Simulation summary

- AgMgF4 in P2_1/c, no. 14, neutral magnesium-site vacancy (V_Mg), supercell of 24 atoms: DFT (PBEsol) (remark: doubtful: the average over energy may be far from the value at the Fermi level itself, and can even change the other way) DOS within ~0.4 eV of E_F 0.358 states/eV per atom
- Ni16AuPd3V4 in P-43m, no. 215: r2SCAN meta-GGA (remark: doubtful: the average over energy may be far from the value at the Fermi level itself, and can even change the other way) DOS within ~0.4 eV of E_F 0.952 states/eV per atom
- GaPdBa in P2_13, no. 198: DFT-LDA DOS within ~0.4 eV of E_F 0.665 states/eV per atom
- IrCs4S2O2 in P-1, no. 2: DFT-LDA DOS within ~0.4 eV of E_F 0.555 states/eV per atom, spin polarization ratio near the Fermi energy 33.09 %
- PtTa8 in I4/mmm, no. 139, neutral tantalum-site vacancy (V_Ta) (14-fold site), supercell of 27 atoms: DFT (PBEsol) DOS within ~0.4 eV of E_F 0.826 states/eV per atom
- Re4W2Ti in I4mm, no. 107: r2SCAN meta-GGA DOS within ~0.4 eV of E_F 0.698 states/eV per atom
- Sn2Mn2Cu in Pmma, no. 51, aluminum substituting for tin (Al_Sn) (6-fold site), 25% Al doping: r2SCAN meta-GGA DOS within ~0.4 eV of E_F 0.559 states/eV per atom, spin polarization ratio near the Fermi energy -37.57 %, total spin moment m_s of the cell 13.03 μB, maximum site-projected spin moment 3.635 μB
- U2Ru2Sn in P4/mbm, Bi substituting for Sn, 1 in 6: OFR2 DOS within ~0.4 eV of E_F 2.095 states/eV per atom
- Pd3Fe in C2/m, no. 12, silver substituting for palladium (Ag_Pd) (site 3 of 3), substituted fraction x = 1/24: AM05 DOS within ~0.4 eV of E_F 0.868 states/eV per atom, spin polarization ratio near the Fermi energy -43.79 %, total spin moment m_s of the cell 32.99 μB, maximum site-projected spin moment 3.334 μB
- Sn3Sc10Sb3 in P-62m, no. 189, neutral scandium-on-tin antisite defect (Sc_Sn), supercell of 32 atoms: HSE06 hybrid DFT DOS within ~0.4 eV of E_F 0.650 states/eV per atom
- AuTi3C in Pm-3m, no. 221, neutral titanium-site vacancy (V_Ti), supercell of 40 atoms: r2SCAN+SOC DOS within ~0.4 eV of E_F 0.619 states/eV per atom
- Al4Ga3MgSr2 in C222, no. 21: DFT (PBEsol) DOS within ~0.4 eV of E_F 0.285 states/eV per atom
- Al7Ni4Co3 in P4mm, no. 99: v2-sregTM (remark: doubtful: a missing or small moment may come from starting with too little spin, or none) DOS within ~0.4 eV of E_F 0.489 states/eV per atom
- W4Ge3Si5 in Amm2, no. 38: DFT (PBEsol) DOS within ~0.4 eV of E_F 0.184 states/eV per atom
- Nb4Ba5LiO15 in R-3m, no. 166, neutral oxygen-site vacancy (V_O) (site 1 of 3), supercell of 25 atoms: DFT (PBEsol) DOS within ~0.4 eV of E_F 0.293 states/eV per atom
- AlCuTi2 in P3m1, no. 156, neutral titanium-site vacancy (V_Ti) (site 2 of 4), supercell of 32 atoms: DFT (PBEsol) DOS within ~0.4 eV of E_F 0.984 states/eV per atom